Mg5Sc4 (space group I4/mmm) / OFR2 (remark: doubtful: it includes the strain energy of another functional's geometry) / formation enthalpy: -0.03 eV/atom
BaSrSi (space group Pnma, orthorhombic) / PET-OMat-S+D3(BJ) (machine-learned potential) / formation enthalpy: -0.39 eV/atom
Sc2TiNbGe2 (space group P-4m2), Y substituting for Sc, 1 in 8 / GGA-PBEsol / density of states N(E) averaged over approximately E_F ± 0.4 eV: 0.786 states/eV per atom
MnAl₁₂ (space group Im-3, cubic), Pd dopant on an Al site, 1-in-24 replacement / GGA-PBEsol / density of states N(E) averaged over approximately E_F ± 0.4 eV: 0.385 states/eV per atom
Lu₂Cu₂In (space group P4/mbm, tetragonal) / r2SCAN+D3(BJ)-ATM / density of states N(E) averaged over approximately E_F ± 0.2 eV: 0.653 states/eV per atom
ordered Y₃Sc₀.₅Al₀.₅N₄ (space group P2/m, monoclinic), neutral Y-site vacancy (site 3 of 4), 32-atom cell, chemical potentials of the pure elements / r²SCAN / ΔE_f: 8.98 eV
(110)-oriented NbRh₄Al₅ surface (space group P4/mmm, tetragonal), 8.3 Å thick film / HISS (remark: doubtful: the k-mesh, or the interpolation on it, may be too coarse) / workfunction: 4.60 eV
BaRh₂In (space group R-3m, rhombohedral) / optB86b-vdW (remark: doubtful: it includes the strain energy of another functional's geometry) / formation enthalpy: -0.28 eV/atom
Nb₃VO₁₀ (space group P1, triclinic) / evGW0@PBEsol / calculated band gap: 3.90 eV
EuPd3 (space group Pm-3m), (111) surface, 7.1 Å film / HSEsol / calculated band gap: 0.00 eV
(110)-oriented Zr₄CoPt surface (space group P4/mcc, tetragonal), 9.1 Å thick film / HSE / calculated band gap: 0.00 eV
(110)-oriented ordered GeS₀.₅Te₀.₅ surface (space group P2₁/m, monoclinic), 16.4 Å thick film / HSEsol+SOC / calculated smallest direct gap: 1.008 eV
(100)-oriented Ir₂Co₄Pt surface (space group Imm2, orthorhombic), 3.9 Å thick film / r²SCAN (remark: doubtful: it includes the strain energy of another functional's geometry) / E_surf: 2.37 J/m^2
Ag₂HgSiS₄ (space group Pmn2₁, orthorhombic), Au dopant on a Hg site, 1-in-4 replacement / r2SCAN+rVV10+SOC (remark: doubtful: it includes the strain energy of another functional's geometry) / ΔE_sub: 1.24 eV
SnGe5 (space group P-4m2) / r²SCAN / lattice parameter a: 4.118 Å / c-axis lattice parameter: 17.52 Å
Li₅HF₄ (space group R-3m, rhombohedral), neutral Li-site vacancy (site 2 of 3), supercell of 40 atoms / HSE / calculated largest energy gap near the Fermi level: 5.649 eV / calculated HOMO-LUMO energy gap ΔE_HL: 0.000 eV / total spin moment m_s of the cell: 1 Bohr magnetons / highest spin magnetic moment among all atomic sites: 0.139 Bohr magnetons
InAl3As3Bi (space group Cm) / PET-MAD-S 1.6+D3(BJ) (machine-learned potential) / V/N: 26.1 A^3/atom
(10-10)-oriented ZrPd₂Sb surface (space group P6₃/mmc, hexagonal), 3.8 Å thick film / r²SCAN / average nearest-neighbor distance: 2.719 Å / slab thickness between the outermost nuclei: 3.314 Å / minimum nearest-neighbour distance: 2.699 Å
Nb2NiGe2 (space group C2/m), (100) surface, 8.6 Å film / HSE / workfunction: 4.28 eV
strontium orthostannate (space group P4₂/ncm, tetragonal), Mn dopant on a Sn site, 1-in-4 replacement / r²SCAN (remark: doubtful) / ΔE_sub: -0.72 eV
Tl₂CrFeF₆ (space group I4/mmm, tetragonal), Zn dopant on a Tl site, 1-in-6 replacement / MS1 / total spin moment m_s of the cell: 23 Bohr magnetons / highest spin magnetic moment among all atomic sites: 3.715 Bohr magnetons
ZrIr₂Cu (space group P4/mmm, tetragonal) / SevenNet-0 (machine-learned potential) / formation enthalpy: -0.49 eV/atom
CaMn₄Al₈ (space group Immm, orthorhombic), neutral Ca-on-Al antisite defect (12-fold site), supercell of 26 atoms / LAK / density of states N(E) averaged over approximately E_F ± 0.4 eV: 0.513 states/eV per atom / spin polarization around the Fermi energy: -37.40 % / total spin moment m_s of the cell: 21.71 Bohr magnetons / highest spin magnetic moment among all atomic sites: 3.018 Bohr magnetons
RhAu₂Bi₄ (space group C2/m, monoclinic) / MS-PBEl / density of states N(E) averaged over approximately E_F ± 0.4 eV: 0.459 states/eV per atom
hexagonal perovskite barium nickelate, Ti dopant on a Ni site, 1-in-6 replacement / GW (G0W0 from r2SCAN) / calculated largest energy gap near the Fermi level: 3.029 eV / calculated HOMO-LUMO energy gap ΔE_HL: 3.029 eV
La₈P₄Se₂S (space group C2/m, monoclinic) / r²SCAN / density ρ: 5.391 g/cm3 / average nearest-neighbor distance: 2.982 Å / lattice parameter a: 12.04 Å / cell length b: 12.07 Å / c-axis lattice parameter: 8.528 Å / conventional-cell β: 134.9 °
Sn₂Ge₅C (space group P1, triclinic) / GGA-PBEsol / V/N: 22.1 A^3/atom
TaVO₅ (space group Pmc2₁, orthorhombic) / r2SCANh / calculated largest energy gap near the Fermi level: 2.692 eV / calculated HOMO-LUMO energy gap ΔE_HL: 2.692 eV
MnFe₃Si₈ (space group P4/mmm, tetragonal) / DFT-LDA / density of states N(E) averaged over approximately E_F ± 0.4 eV: 0.466 states/eV per atom / highest spin magnetic moment among all atomic sites: 0.000 Bohr magnetons / spin polarization around the Fermi energy: -2.47 %
BaCu₂InS₄ (space group I-42m, tetragonal) / HISS / density of states N(E) averaged over approximately E_F ± 0.4 eV: 0.274 states/eV per atom
MgAg₂Cu, thin film exposing the (110) face, around 11 Å in thickness / GGA-PBEsol / calculated band gap: 0.00 eV
(100)-oriented ordered CdS₀.₆Se₀.₂Te₀.₂ surface (space group Imm2, orthorhombic), 6.4 Å thick film / HSE / electron affinity χ: 3.81 eV